First-principles data

Calculations on ordered HfGe₀.₂₅Sn₀.₇₅ [P-43m] (fixed Pb₄GeSn₃ cell) with hybrid DFT (HSE06) yield a theoretical E_g of 0.57 eV.
Calculations on TaNbMoNi [F-43m] with DFT (r2SCAN) yield a theoretical E_g of 0.00 eV.
With DFT (PBEsol), we obtain for CdSe [Fm-3m] a mean density of states in a window of roughly ±0.4 eV centred on E_F of 0.307 states/eV per atom.
Calculations on Cd2Zn3S3Te2 [Cm] with DFT (PBEsol) yield a m_e* of 0.10 m0.